Nb in Cu at 560 °C and −0.8 GPa by our DFT code (LDA) (remark: positive pressure is hydrostatic tension) -> vacancy–solute binding energy 0.193 eV, solute relaxation volume 8.28 Å3, ν0 5.53 THz, log₁₀[D_solute/(cm² s⁻¹)] -14.03
Au in Al at 245 °C and +0.4 GPa by DFT (PBEsol) (remark: positive pressure is hydrostatic tension) -> vacancy–solute binding energy 0.136 eV, barrier height of the exchange jump 0.511 eV, ν0 0.815 THz
Sn in Cu at 425 °C by DFT (PBEsol) -> vacancy–solute binding energy 0.367 eV, barrier height of the exchange jump 0.414 eV
dilute As in Cu (500 °C) by DFT (PBEsol) -> vacancy–solute binding energy 0.336 eV, barrier height of the exchange jump 0.511 eV, solute relaxation volume 4.65 Å3
Tl in Cu at 230 °C and +0.9 GPa by our DFT code (LDA) (remark: positive pressure is hydrostatic tension) -> vacancy–solute binding energy 0.471 eV, solute relaxation volume 11.8 Å3, Arrhenius activation energy of the solute diffusivity 1.69 eV, log₁₀[D_solute/(cm² s⁻¹)] -19.00
dilute Pb in Ir (770 °C) by DFT (PBEsol) -> vacancy–solute binding energy 0.809 eV, solute relaxation volume 7.14 Å3, ν0 1.91 THz
isolated Tl atom in bulk Ag subjected to −1.5 GPa at 350 °C by VASP (PBE) (remark: positive pressure is hydrostatic tension) -> vacancy–solute binding energy 0.189 eV, barrier height of the exchange jump 0.259 eV, ν0 1.16 THz, log₁₀[D_solute/(cm² s⁻¹)] -13.56
isolated Sb atom in bulk Cu subjected to +0.2 GPa at 380 °C by our DFT code (LDA) (remark: positive pressure is hydrostatic tension) -> vacancy–solute binding energy 0.595 eV, ν0 3.57 THz, Arrhenius activation energy of the solute diffusivity 1.65 eV, log₁₀[D_solute/(cm² s⁻¹)] -14.78